First-principles data

r2SCAN+rVV10 predicts that Tl3NpSn2S6 [C2/m] has a mean atoms-in-molecules (AIM) basin volume for Tl of 29.8 Å³, a mean atoms-in-molecules (AIM) basin volume for Np of 19.2 Å³, a mean atoms-in-molecules (AIM) basin volume for Sn of 20.2 Å³ and a mean atoms-in-molecules (AIM) basin volume for S of 27.2 Å³. DFT-r2SCAN predicts that N₂Sc₃Tl [P6₃/mmc, #194] has a mean atoms-in-molecules (AIM) basin volume for Tl of 31.1 Å³, a mean atoms-in-molecules (AIM) basin volume for Sc of 10.2 Å³ and a mean atoms-in-molecules (AIM) basin volume for N of 14.8 Å³. DFT-r2SCAN predicts that Ir₆Ti₅Zn [Immm, #71] has a mean atoms-in-molecules (AIM) basin volume for Ti of 8.8 Å³, a mean atoms-in-molecules (AIM) basin volume for Ir of 20.2 Å³ and a mean atoms-in-molecules (AIM) basin volume for Zn of 10.5 Å³. r2SCAN+U predicts that B₂NiO₆Pt [R3̄, #148] has a mean atoms-in-molecules (AIM) basin volume for Ni of 8.7 Å³, a mean atoms-in-molecules (AIM) basin volume for Pt of 12.0 Å³, a mean atoms-in-molecules (AIM) basin volume for B of 1.5 Å³ and a mean atoms-in-molecules (AIM) basin volume for O of 11.2 Å³. DFT-r2SCAN gives Ca₂LaMg₉ [R3̄m, #166] a mean atoms-in-molecules (AIM) basin volume for Ca of 17.9 Å³, a mean atoms-in-molecules (AIM) basin volume for La of 31.7 Å³ and a mean atoms-in-molecules (AIM) basin volume for Mg of 27.2 Å³. DFT-r2SCAN predicts that BaCu₃O₄ [Cmmm, #65] has a mean atoms-in-molecules (AIM) basin volume for Ba of 23.8 Å³, a mean atoms-in-molecules (AIM) basin volume for Cu of 13.4 Å³ and a mean atoms-in-molecules (AIM) basin volume for O of 13.9 Å³. r2SCAN+rVV10 predicts that NdRbS₂ [R3̄m, #166] has a mean atoms-in-molecules (AIM) basin volume for Rb of 27.8 Å³, a mean atoms-in-molecules (AIM) basin volume for Nd of 19.4 Å³ and a mean atoms-in-molecules (AIM) basin volume for S of 34.5 Å³. DFT-r2SCAN predicts that AgPd₄Zn₁₅ [P4/mmm, #123] has a mean atoms-in-molecules (AIM) basin volume for Pd of 17.6 Å³, a mean atoms-in-molecules (AIM) basin volume for Ag of 17.5 Å³ and a mean atoms-in-molecules (AIM) basin volume for Zn of 12.9 Å³.